Computed values

We ran GGA-PBEsol on the (110) surface of Fr2Se (space group Fm-3m) (6.0 Å film) and found that its E<sub>vac</sub> − E<sub>CBM</sub> is 1.6 eV.

When the (11-20) facet of rhombohedral lithium azide (LiN<sub>3</sub>) (space group R-3m, #166) (4.9 Å slab) is calculated with sX-LDA, the E<sub>vac</sub> − E<sub>CBM</sub> is 2.1 eV.

We ran vdW-DF3-opt1 on the (1 0 0) facet of tetragonal CdZn<sub>2</sub>O<sub>3</sub> (space group I-4m2, #119) (9.9 Å slab) and found that its E<sub>vac</sub> − E<sub>CBM</sub> is 5.2 eV.

We ran N12-SX on a sheet of PtTeCl2 (space group P-1) (4 layers) and found that its E<sub>vac</sub> − E<sub>CBM</sub> is 5.4 eV.

When the (010) surface of Al3BNP3 (space group Cm) (3.5 Å film) is calculated with r²SCAN, the E<sub>vac</sub> − E<sub>CBM</sub> is 3.4 eV.

We ran rVV10 on an ultrathin sheet of trigonal cadmium iodide (CdI<sub>2</sub>) (space group P-3m1, #164) (4-layer stack) and found that its E<sub>vac</sub> − E<sub>CBM</sub> is 4.3 eV.

When the (11-20) facet of rhombohedral Cd<sub>2</sub>Hg<sub>3</sub>S<sub>2</sub>Te<sub>3</sub> (space group R3m, #160) (8.8 Å slab) is calculated with HISS, the E<sub>vac</sub> − E<sub>CBM</sub> is 4.0 eV.

We ran r2SCAN+D3(BJ) on the (001) surface of RbBS3 (space group P21/c) (5.6 Å film) and found that its E<sub>vac</sub> − E<sub>CBM</sub> is 2.5 eV.